Formula	Space group	Case	Theory	Remark	Result
Cd2SeS	P3m1	-	r2SCAN	-	lattice thermal conductivity in its best direction at 300 K by the Boltzmann equation in r2SCAN 8.15 W/(m K)
Hg4SeS3	P3221	temperature: 300	r2SCAN+rVV10	-	lattice thermal conductivity in its best direction at 300 K by the Boltzmann equation in r2SCAN 1.12 W/(m K); mean lattice thermal conductivity with one isotope of each element at 300 K by the Boltzmann equation in r2SCAN 0.85 W/(m K); share of the heat-carrying phonons' scattering that is by four-phonon collisions at 300 K by the Boltzmann equation in r2SCAN 17.3 %; free path beyond which half of the heat is carried at 300 K by the Boltzmann equation in r2SCAN 19.6 nm
ThRhSb	F-43m	-	r2SCAN	-	lattice thermal conductivity in its best direction at 300 K by the Boltzmann equation in r2SCAN 3.80 W/(m K)
CaFe2O4-type CaCo2O4	-	-	r2SCAN	-	lattice thermal conductivity in its best direction at 300 K by the Boltzmann equation in r2SCAN 49.51 W/(m K); rise in the lattice thermal conductivity in r2SCAN at 300 K with one isotope of each element 1.36 %
perovskite calcium titanium oxide	Pnma	-	r2SCAN	-	lattice thermal conductivity in its best direction at 300 K by the Boltzmann equation in r2SCAN 3.41 W/(m K)
MgZnO2	R-3m	-	r2SCAN	-	lattice thermal conductivity in its best direction at 300 K by the Boltzmann equation in r2SCAN 12.19 W/(m K); rise in the lattice thermal conductivity in r2SCAN at 300 K with one isotope of each element 2.62 %
Mg3ZnS4	Pmn21	temperature: 300	r2SCAN+rVV10	-	lattice thermal conductivity in its best direction at 300 K by the Boltzmann equation in r2SCAN 14.44 W/(m K); mean lattice thermal conductivity with one isotope of each element at 300 K by the Boltzmann equation in r2SCAN 14.15 W/(m K); share of the heat-carrying phonons' scattering that is by four-phonon collisions at 300 K by the Boltzmann equation in r2SCAN 9.8 %; free path beyond which half of the heat is carried at 300 K by the Boltzmann equation in r2SCAN 89.4 nm; lattice thermal conductivity along a at 300 K by the Boltzmann equation in r2SCAN 14.00 W/(m K); lattice thermal conductivity along b at 300 K by the Boltzmann equation in r2SCAN 12.15 W/(m K)
Sr2SiS4	P21	temperature: 300	r2SCAN+rVV10	-	lattice thermal conductivity in its best direction at 300 K by the Boltzmann equation in r2SCAN 0.77 W/(m K); mean lattice thermal conductivity with one isotope of each element at 300 K by the Boltzmann equation in r2SCAN 0.67 W/(m K); share of the heat-carrying phonons' scattering that is by four-phonon collisions at 300 K by the Boltzmann equation in r2SCAN 29.5 %; free path beyond which half of the heat is carried at 300 K by the Boltzmann equation in r2SCAN 3.2 nm; lattice thermal conductivity along a at 300 K by the Boltzmann equation in r2SCAN 0.59 W/(m K); lattice thermal conductivity along b at 300 K by the Boltzmann equation in r2SCAN 0.77 W/(m K)
chalcopyrite silver thiogallate	-	-	r2SCAN+rVV10	-	lattice thermal conductivity in its best direction at 300 K by the Boltzmann equation in r2SCAN 0.98 W/(m K)
zircon-type terbium vanadate	-	-	r2SCAN	-	lattice thermal conductivity in its best direction at 300 K by the Boltzmann equation in r2SCAN 10.03 W/(m K)
MgZnS2	Pna21	temperature: 300, grain: 20	r2SCAN	-	lattice thermal conductivity in its best direction at 300 K by the Boltzmann equation in r2SCAN 13.74 W/(m K); mean lattice thermal conductivity with one isotope of each element at 300 K by the Boltzmann equation in r2SCAN 13.02 W/(m K); share of the heat-carrying phonons' scattering that is by four-phonon collisions at 300 K by the Boltzmann equation in r2SCAN 8.4 %; free path beyond which half of the heat is carried at 300 K by the Boltzmann equation in r2SCAN 182.7 nm; lattice thermal conductivity along a at 300 K by the Boltzmann equation in r2SCAN 11.72 W/(m K); lattice thermal conductivity along b at 300 K by the Boltzmann equation in r2SCAN 12.36 W/(m K)
CsPrCdTe3	Cmcm	-	r2SCAN	-	lattice thermal conductivity in its best direction at 300 K by the Boltzmann equation in r2SCAN 1.04 W/(m K)
InGa3O6	Cm	-	r2SCAN	-	lattice thermal conductivity in its best direction at 300 K by the Boltzmann equation in r2SCAN 15.07 W/(m K)
Mg2ZnSe2S	Cmc21	-	r2SCAN+rVV10	-	lattice thermal conductivity in its best direction at 300 K by the Boltzmann equation in r2SCAN 10.59 W/(m K)
LiCaAlN2	P21/c	-	r2SCAN	-	lattice thermal conductivity in its best direction at 300 K by the Boltzmann equation in r2SCAN 10.82 W/(m K)
AgCd2AlS4	Pmn21	temperature: 300	r2SCAN+rVV10	-	lattice thermal conductivity in its best direction at 300 K by the Boltzmann equation in r2SCAN 1.78 W/(m K); mean lattice thermal conductivity with one isotope of each element at 300 K by the Boltzmann equation in r2SCAN 1.63 W/(m K); share of the heat-carrying phonons' scattering that is by four-phonon collisions at 300 K by the Boltzmann equation in r2SCAN 26.5 %; free path beyond which half of the heat is carried at 300 K by the Boltzmann equation in r2SCAN 59.7 nm; lattice thermal conductivity along a at 300 K by the Boltzmann equation in r2SCAN 1.78 W/(m K); lattice thermal conductivity along b at 300 K by the Boltzmann equation in r2SCAN 1.48 W/(m K)
SnSiTe3	P21/c	temperature: 300	r2SCAN+rVV10	-	lattice thermal conductivity in its best direction at 300 K by the Boltzmann equation in r2SCAN 0.63 W/(m K); mean lattice thermal conductivity with one isotope of each element at 300 K by the Boltzmann equation in r2SCAN 0.42 W/(m K); share of the heat-carrying phonons' scattering that is by four-phonon collisions at 300 K by the Boltzmann equation in r2SCAN 19.0 %; free path beyond which half of the heat is carried at 300 K by the Boltzmann equation in r2SCAN 3.5 nm; lattice thermal conductivity along a at 300 K by the Boltzmann equation in r2SCAN 0.27 W/(m K); lattice thermal conductivity along b at 300 K by the Boltzmann equation in r2SCAN 0.32 W/(m K)
Ag2MgSiSeS3	Cm	-	r2SCAN	-	lattice thermal conductivity in its best direction at 300 K by the Boltzmann equation in r2SCAN 1.14 W/(m K)
AgIn2AsTe2	I-4m2	-	r2SCAN+rVV10	-	lattice thermal conductivity in its best direction at 300 K by the Boltzmann equation in r2SCAN 2.30 W/(m K)
OsSbSe	P21/c	-	r2SCAN	-	lattice thermal conductivity in its best direction at 300 K by the Boltzmann equation in r2SCAN 23.80 W/(m K); rise in the lattice thermal conductivity in r2SCAN at 300 K with one isotope of each element 3.4 %
La4Bi2O9	P1	-	r2SCAN	-	lattice thermal conductivity in its best direction at 300 K by the Boltzmann equation in r2SCAN 1.59 W/(m K)
chalcopyrite ZnSiP2	I-42d	-	r2SCAN	-	lattice thermal conductivity in its best direction at 300 K by the Boltzmann equation in r2SCAN 27.84 W/(m K)
Mg5SeS4	I4/m	temperature: 300	r2SCAN+rVV10	-	lattice thermal conductivity in its best direction at 300 K by the Boltzmann equation in r2SCAN 7.82 W/(m K); mean lattice thermal conductivity with one isotope of each element at 300 K by the Boltzmann equation in r2SCAN 7.31 W/(m K); share of the heat-carrying phonons' scattering that is by four-phonon collisions at 300 K by the Boltzmann equation in r2SCAN 10.1 %; free path beyond which half of the heat is carried at 300 K by the Boltzmann equation in r2SCAN 48.4 nm; lattice thermal conductivity along a at 300 K by the Boltzmann equation in r2SCAN 6.81 W/(m K); lattice thermal conductivity along b at 300 K by the Boltzmann equation in r2SCAN 6.81 W/(m K)
ZnAlSbTe	Pmn21	temperature: 300	r2SCAN	-	lattice thermal conductivity in its best direction at 300 K by the Boltzmann equation in r2SCAN 14.99 W/(m K); mean lattice thermal conductivity with one isotope of each element at 300 K by the Boltzmann equation in r2SCAN 14.73 W/(m K); share of the heat-carrying phonons' scattering that is by four-phonon collisions at 300 K by the Boltzmann equation in r2SCAN 14.1 %; free path beyond which half of the heat is carried at 300 K by the Boltzmann equation in r2SCAN 202.2 nm; lattice thermal conductivity along a at 300 K by the Boltzmann equation in r2SCAN 14.99 W/(m K); lattice thermal conductivity along b at 300 K by the Boltzmann equation in r2SCAN 14.12 W/(m K)
MgZnPtO4	P4122	temperature: 300, grain: 20	r2SCAN	-	lattice thermal conductivity in its best direction at 300 K by the Boltzmann equation in r2SCAN 33.66 W/(m K); mean lattice thermal conductivity with one isotope of each element at 300 K by the Boltzmann equation in r2SCAN 31.58 W/(m K); share of the heat-carrying phonons' scattering that is by four-phonon collisions at 300 K by the Boltzmann equation in r2SCAN 3.6 %; free path beyond which half of the heat is carried at 300 K by the Boltzmann equation in r2SCAN 268.3 nm; lattice thermal conductivity along a at 300 K by the Boltzmann equation in r2SCAN 29.82 W/(m K); lattice thermal conductivity along b at 300 K by the Boltzmann equation in r2SCAN 29.82 W/(m K)
Nd3GaTe2	C2/m	temperature: 300	r2SCAN	without scattering by electrons; metallic, and in good metals electrons carry most of the heat; the lattice part leaves out scattering by electrons, so may be too high	lattice thermal conductivity in its best direction at 300 K by the Boltzmann equation in r2SCAN 10.90 W/(m K); mean lattice thermal conductivity with one isotope of each element at 300 K by the Boltzmann equation in r2SCAN 10.47 W/(m K); lattice thermal conductivity along a at 300 K by the Boltzmann equation in r2SCAN 10.83 W/(m K); lattice thermal conductivity along b at 300 K by the Boltzmann equation in r2SCAN 9.26 W/(m K); lattice thermal conductivity along c at 300 K by the Boltzmann equation in r2SCAN 10.23 W/(m K)
Mg4ZnO5	C2/m	-	r2SCAN+rVV10	-	lattice thermal conductivity in its best direction at 300 K by the Boltzmann equation in r2SCAN 22.99 W/(m K)
SrCaGe	Pnma	-	r2SCAN	-	lattice thermal conductivity in its best direction at 300 K by the Boltzmann equation in r2SCAN 1.89 W/(m K)
InAl2P3	Cmc21	temperature: 300	r2SCAN	-	lattice thermal conductivity in its best direction at 300 K by the Boltzmann equation in r2SCAN 27.95 W/(m K); mean lattice thermal conductivity with one isotope of each element at 300 K by the Boltzmann equation in r2SCAN 26.88 W/(m K); share of the heat-carrying phonons' scattering that is by four-phonon collisions at 300 K by the Boltzmann equation in r2SCAN 7.0 %; free path beyond which half of the heat is carried at 300 K by the Boltzmann equation in r2SCAN 666.8 nm; lattice thermal conductivity along a at 300 K by the Boltzmann equation in r2SCAN 25.87 W/(m K); lattice thermal conductivity along b at 300 K by the Boltzmann equation in r2SCAN 26.67 W/(m K)
Cd4TeS3	I-42m	temperature: 300	r2SCAN+rVV10	-	lattice thermal conductivity in its best direction at 300 K by the Boltzmann equation in r2SCAN 4.68 W/(m K); mean lattice thermal conductivity with one isotope of each element at 300 K by the Boltzmann equation in r2SCAN 4.66 W/(m K); share of the heat-carrying phonons' scattering that is by four-phonon collisions at 300 K by the Boltzmann equation in r2SCAN 28.1 %; free path beyond which half of the heat is carried at 300 K by the Boltzmann equation in r2SCAN 132.2 nm; lattice thermal conductivity along a at 300 K by the Boltzmann equation in r2SCAN 4.68 W/(m K); lattice thermal conductivity along b at 300 K by the Boltzmann equation in r2SCAN 4.68 W/(m K)
BiInSe3	R3m	-	r2SCAN+rVV10	-	lattice thermal conductivity in its best direction at 300 K by the Boltzmann equation in r2SCAN 1.22 W/(m K)
Ca4GeN4	P21/c	-	r2SCAN	-	lattice thermal conductivity in its best direction at 300 K by the Boltzmann equation in r2SCAN 4.38 W/(m K)